Calculated properties

## TiNb (Pm-3m)
DFT (PBEsol) results
volume per atom: 16.7 Å³ per atom